compound; space group; system; functional; remark; result
Y2ZnSb; Amm2, orthorhombic; -; DFT (PBEsol); -; "lowest optical phonon at the zone centre (negative if imaginary) 78.50 cm⁻¹; electron-phonon coupling constant λ 0.284; electrons' mean free path at 300 K 4.907 nm"
Ru5Ge; P2/m, monoclinic; +1% axial strain in the [010] direction; DFT (PBEsol); doubtful: it relaxed to a cell whose proportions differ from the given one's by over 8%; lowest optical phonon at the zone centre (negative if imaginary) 60.71 cm⁻¹